{"compound": "methylated amorphous SiO2 (a model of SiOCH), with 2.8 Si-CH3 and 1.4 OH per nm²", "system": "reaction CoCp(CO)2 → Co(C5H5)(CO)* + CO (CoCp(CO)2 = dicarbonyl(cyclopentadienyl)cobalt), 1.45 nm² cell, gas at 10 Pa", "method": "transition-state theory on HSE06-D3(BJ)//r²SCAN+rVV10", "remark": "r2SCAN+rVV10 missed its lab check on sticking probabilities; one patch of a glass that a learned potential made; the slab may have a lower form; with estimated vibrations", "log10 of the surface reaction rate constant relative to the adsorbed state, k in s⁻¹, T = 250 °C": -4.8}